Simulation summary

## Cs2Rb3AgO2Te (Pmm2)
HSE results
remark: doubtful: it includes the strain energy of another functional's geometry
energy of mixing from Cs5AgO2Te and Rb5AgO2Te in the P4/mmm structure: 3.921 meV/atom